Simulation summary

monoclinic Si₅Ge₂CSn₂ (space group Cm, monoclinic) by MACE-MPA-0 (machine-learned potential) => E_form 0.19 eV atom⁻¹